Simulation summary

chalcostibite-type copper antimony diselenide / r2SCAN + spin-orbit coupling (remark: The undoped crystal's own electrons and holes change the coefficient by 10 μV/K or more up to 10¹⁸ per cm³ at 600 K and up to 10²⁰ at 900 K, and the second set's often at heavier doping and lower temperature too. Those values, of which some even have their sign reversed, hang on the gap, and on giving electrons and holes the same relaxation time. r2SCAN usually makes a gap too narrow. HSE06 gives these bands a gap of 1.14 eV) / intrinsic Seebeck coefficient at 600 K: -409 μV K⁻¹ / intrinsic Seebeck coefficient at 900 K: -284 μV K⁻¹